Computed values

According to vdW-DF-cx, RbCs2I3Br6 [C2/m] (remark: doubtful: it includes the strain energy of another functional's geometry) has a formation energy referenced to the R-3m phases of CsIBr2 and RbIBr2 of 0.217 meV per atom.